DFT results

Compound & Space group & Case & Functional & Remark & Result & measured \\
\hline
hexagonal Be$_{12}$GeSi$_{8}$B$_{3}$C$_{9}$N$_{3}$ & #185 & - & HSE06 with spin-orbit coupling & - & theoretical band gap 2.1 eV & - \\
monoclinic MgBe$_{4}$Se$_{2}$S$_{3}$ & #5 & - & HSE06 with spin-orbit coupling where it matters, averaged at 300 K, over all directions & - & ⟨m$_{h}$*⟩ (HSE06) 0.88 m_e & - \\
orthorhombic intermetallic Sc$_{3}$Zr$_{3}$Ni$_{2}$ & #38 & species: H2 O2 & r²SCAN & - & exothermicity of the H$_{2}$ uptake reaction 2.25 eV per molecule; first-step H$_{2}$ uptake by mass 0.34 %; exothermicity of the O$_{2}$ uptake reaction 12.86 eV per molecule; first-step O$_{2}$ uptake by mass 4.0 % & - \\
orthorhombic barium platinum nitride (Ba$_{3}$PtN) & #63 & (010) slab & r²SCAN & - & specific surface energy 0.3 J/m² & - \\
rhombohedral barium gold carbide (BaAuC$_{6}$) & #160 & - & r2SCAN+rVV10 & - & elongation of the Wulff shape 1; flatness of the equilibrium crystal shape 9.42; area fraction of the dominant facet family in the Wulff shape 83 %; mean surface energy of the equilibrium morphology 0.57 J/m²; Wulff crystal sphericity 0.46 & - \\
CdCN2 & R-3m & (01-12) surface & r²SCAN & - & IP 5.0 eV & - \\
hexagonal intermetallic Ca$_{3}$Sc$_{2}$Sn$_{3}$ & #193 & (0001) slab, slab: large & r²SCAN & - & ΔE_H* (r2SCAN) -0.87 eV; ΔE_N* (r2SCAN) -1.60 eV; hydrogen adsorption energy minus nitrogen adsorption energy with the r2SCAN meta-GGA functional 0.74 eV & - \\
triclinic CsCdZn$_{3}$Ga$_{3}$Al$_{2}$Te$_{3}$Se$_{9}$ & #1 & (1-10) slab & r2SCAN+rVV10 & - & specific surface energy 0.5 J/m² & - \\
CdIn2SnN4 & I-42m & - & HSE06+D3 & - & theoretical smallest direct band-gap energy E$_{g}$,dir 0.63 eV; theoretical band gap in the presence of spin-orbit coupling 0.63 eV; mass density 7.11 g/cm^3; signed distance to the hull of all other phases (positive above) 110 meV/atom & - \\
KXe34Cl & P-6m2 & (10-10) surface & r2SCAN+rVV10 & - & specific surface energy 0.1 J/m² & - \\
monoclinic sodium titanium oxide (Na$_{2}$Ti$_{4}$O$_{9}$) & #11 & - & r²SCAN & - & atomic volume 13 Å3/atom & - \\
RuInSi2P5 & P1 & (11-1) surface & r²SCAN & - & specific surface energy 1.1 J/m² & - \\
L12 Ni3Pt & Pm-3m & - & r²SCAN & - & enthalpy of formation -0.1 eV per atom & - \\
LaRhSe3 & Pnma & - & r2SCAN+rVV10 & - & enthalpy of formation -1.4 eV per atom & - \\
orthorhombic lead aluminum oxide (PbAl$_{2}$O$_{4}$) & #40 & N incorporated on the O sublattice & the study of a defect (r2SCAN, against HSE06's band edges) & - & ΔE$_{f}$ of the defect at midgap under optimal growth conditions for its formation 3.21 eV & - \\
tetragonal barium bismuth selenide (Ba$_{4}$Bi$_{2}$Se) & #122 & neutral Se vacancy & r2SCAN+rVV10 & - & total magnetic moment change ΔM upon vacancy formation 0.00 μ_B & - \\
orthorhombic intermetallic Zr$_{2}$Sn & #62 & - & r²SCAN & - & shear elastic modulus 47 GPa; elastic modulus (E) 123 GPa & - \\
BaZn3S4 & P3121 & - & r2SCAN+rVV10 & - & net magnetic moment μ 0.0 μ_B/atom & - \\
GdGaO3 & Pnma & (010) surface, against: GaN & band alignment (HSE06, as a correction to r2SCAN) & about 0.7 eV less on a face of like energy & HSE06 hole injection barrier from GaN 1.30 eV & - \\
tetragonal gadolinium lutetium aluminum oxide (GdLu$_{2}$Al$_{5}$O$_{12}$) & #122 & - & PBEsol, at the ground state's structure & - & estimated E$_{C}$ − E_5d(Ce³⁺) 0.70 eV & - \\
triclinic (VO)$_{2}$(SO$_{4}$)$_{2}$·H$_{2}$O & #2 & - & r2SCAN+U+rVV10 & - & enthalpy of formation -1.7 eV per atom & - \\
monoclinic molybdenum chromium aluminum silicide (MoCrAl$_{3}$Si) & #5 & - & r²SCAN & - & shear elastic modulus 78 GPa; elastic modulus (E) 197 GPa & - \\
monoclinic tungsten oxide (WO$_{3}$) & #14 & - & HSE06 & - & theoretical band gap 3.1 eV & WO3 (phase not stated): band gap 2.6 eV (direct) \\
monoclinic Ge$_{11}$RuSi$_{12}$O$_{48}$ & #5 & - & r²SCAN & - & mass density 3.54 g/cm^3; signed distance to the hull of all other phases (positive above) 91 meV/atom; cohesive energy (E$_{coh}$) 5.62 eV per atom & - \\